Simulation summary

[r2SCAN on r2SCAN+rVV10 geometries] W(110)-(2×1)-O (θ = 1/2, 3-fold hollow sites), adsorbed product of the step AlMe3 → AlMe2* + Me*, surface concentration Γ = 0.88 nm⁻² (remark: the product may have lower forms): Φ (with adsorbate) = 4.86 eV
[r2SCAN on r2SCAN+rVV10 geometries] Ru(0001), with a full layer of H in fcc hollows, intact adsorbed Hf(OMe)4, coverage 0.99 per nm²: Φ (with adsorbate) = 4.10 eV
[r2SCAN on r2SCAN+rVV10 geometries] bare TiN(100), intact adsorbed SO2, coverage 0.86 per nm²: Φ (with adsorbate) = 3.68 eV
[r2SCAN on r2SCAN+rVV10 geometries] θ-TaN(0001), with a full layer of NH in the places of the next N, adsorbed product of the step N-TaCl4* + NH2 → N-TaCl3(NH2)* + Cl (earlier: TaCl5 binds at N-H and loses Cl as HCl), surface concentration Γ = 1.12 nm⁻² (remark: an idealized termination; the product may have lower forms): Φ (with adsorbate) = 4.58 eV